DFT results

With HSE06, we obtain for a regular Si-Si bond with added F near the interface of Si4O5N2 on Si(001) (depth in Si = 1.0 Å, relative to interface 1) (remark: one site in one model; not checked against measurements) an Eb (positive if bound) vs. F_i at a depth of 5.3 Å in Si, at EF = Ev(Si) of 1.51 eV and a binding energy with respect to the fluorine interstitial 5.3 Å deep in the silicon (positive when bound) for a Fermi level in the middle of the silicon band gap of 1.51 eV.